Within r2SCAN meta-GGA, beta-TiCl3 (bands: r2scan) is found to have an energy width W of the d bands nearest the Fermi level of 3.66 eV, a dominant hopping parameter t for the frontier d bands of 0.656 eV and a spread in frontier d-orbital energies εd of 1.71 eV.

Within r2SCAN meta-GGA, K2VF6 (No. 139) (bands: r2scan) is found to have an energy width W of the d bands nearest the Fermi level of 0.23 eV, a dominant hopping parameter t for the frontier d bands of 0.019 eV and a spread in frontier d-orbital energies εd of 0.08 eV.